Calculated properties

According to DFT (PBEsol), AlSc4N5 in I4/mmm, #139 (remark: without LO-TO splitting) has a top zone-centre optical mode of 752 1/cm.
According to DFT (PBEsol), AlGaP2 in Pmc2_1, #26 (+2.4% [001] uniaxial strain) has a lowest q = 0 optical phonon frequency ν_opt (minus sign if imaginary) of 76.08 1/cm, an average high-frequency dielectric constant of 9.499 and a directionally averaged long-wavelength refractive index of 3.082.